Calculated properties

PBE+D3(BJ) predicts that a freestanding sheet of indium(II) sulfide (parallel bilayer, S-on-S stacking) has a VBM depth below vacuum of 6.20 eV.